Formula	Symmetry	Case	Theory	E_surf [J m-2]
NiPt3Si4	Pmn21	(211)-oriented surface, NSP calculation	DFT (r2SCAN)	1.45